Formula & Symmetry & Theory & Theoretical band gap [eV] \\
\hline
lithium tetracyanoborate (LiBC4N4) & P-43m & HSE & 8.0 \\
intermetallic Cs2LiYBi2 & P4_2/nmc & HSE & 1.9 \\
silver lutetium fluoride (AgLuF4) & I4/mcm & r²SCAN & 2.6 \\
arsenic trichloride (AsCl3) & P2_12_12_1 & HSE & 4.9 \\